Calculated properties

We ran DD-r2SCAN on a C–vacancy defect pair (C_Si–V_Si) in zinc blende carborundum (most stable geometry for each charge state) (remark: the spin is unsure; not checked against measurements) and found that its E(0/-) - E_VBM is 1.70 eV, its pressure coefficient of the (0/-1) transition level relative to the valence band maximum is -5 meV/GPa and its pressure coefficient of EC − ε(0/-1) is 4 meV/GPa.